| Compound | Space group | Case | Functional | Result | measured |
|---|---|---|---|---|---|
| rhombohedral BaTiO3 | R3m, rhombohedral | - | GLLB-SC | calculated smallest direct gap 4.982 eV | BaTiO3 (tetragonal, P4mm): smallest direct gap = 3.05 eV (single crystal, 298 K, from k^2 extrapolation, optical absorption edge) |
| HfZrGe2O8 | C2/m | +0.5% uniaxial strain along [010] | AM05 | hole mass (harmonic mean over directions) 1.715 m_e | - |